| Formula | Space group | System | Theory | Surface energy [J/m²] |
|---|---|---|---|---|
| PSiTa | P4/nmm | (1 0 0) surface plane, film thickness 6.8 Å | r2SCAN+SOC | 2.15 |